- O vacancy with 2 added H atoms near the amorphous Al2O3/amorphous In3GaZn2O8 interface, a-In3GaZn2O8 side of interface 1, d = 0.4 Å: r²SCAN (remark: one site in one model; one charge is only metastable; the glass itself may hold the carrier; the same calculation in HSE06 missed its lab check) transition level above valence band of amorphous In3GaZn2O8 (+2/0) 1.90 eV
- oxygen vacancy near the a-HfO2/a-In3GaZn2O8 interface, d = 2.5 Å from interface 1 into a-In3GaZn2O8, first shell 3 In / 1 Zn: HSE (remark: one site in one model; a metastable level; the glass itself may hold the carrier; this method missed its lab check) transition level above valence band of amorphous In3GaZn2O8 (+1/0) 2.13 eV, transition level below conduction band of amorphous In3GaZn2O8 (+1/0) 0.13 eV, transition level above valence band of amorphous HfO2 (+1/0) 2.45 eV, transition level below conduction band of amorphous HfO2 (+1/0) 3.11 eV